First-principles data

With optB88-vdW//rev-vdW-DF2, we obtain for the reaction O2* → 2 O* on Ir(211) precovered with 1.6 (EtCp) per nm² (1.82 nm² cell) (remark: the same calculation in rev-vdW-DF2 missed its lab check on clean surfaces' barriers; no saddle was found on the path) a height of the proposed path's energy maximum above the individually adsorbed products of 2.70 eV and a maximum energy along the proposed reaction path, relative to the gas-phase reactant of -2.71 eV. With RPBE//rev-vdW-DF2, we obtain for MoF₆* → MoF₅* + F* on Si-terminated tetragonal MoSi₂(112) with 14.5 F/nm² preadsorbed (1.24 nm² cell) (remark: the surface itself rearranges; the layer rearranges into a lower form than its reference; an adsorbed state may be short-lived; it may split as it lands; the layer has a lower arrangement that the search missed; counts from the reactant's rearranged layer; the top may be too high, as its layer is in a higher form than the reactant's; may include a further rebuilding of the surface; no saddle was found on the path) a height of the proposed path's energy maximum above the individually adsorbed products of 0.61 eV. With rev-vdW-DF2, we obtain for the conversion of one adsorbed H₂O₂ to 2 adsorbed OH species on the molybdenum (110) surface precovered by CH₂CHCH₂ at an areal density of 2.7 per nm² (1.12 nm² cell) (remark: this method missed its lab check on clean surfaces' barriers; no saddle, as the path falls straight to the products; a reactant or product has no intact minimum) a height of the proposed path's energy maximum above the individually adsorbed products of 5.14 eV and a maximum energy along the proposed reaction path, relative to the gas-phase reactant of -0.73 eV. With RPBE//rev-vdW-DF2, we obtain for WO₂* → WO* + O* on Si-terminated tetragonal WSi₂(112) with 12.1 O/nm² preadsorbed (1.24 nm² cell) (remark: the surface itself rearranges; the layer rearranges into a higher form than its reference, and a lower one may exist; may include a further rebuilding of the surface; no saddle, and the path may rise further) a height of the proposed path's energy maximum above the individually adsorbed products of 0.64 eV.